Calculated properties

crystal  case  theory  magnetic moment [Bohr magnetons per atom]
Cr3Se4  sheet  LDA  1.4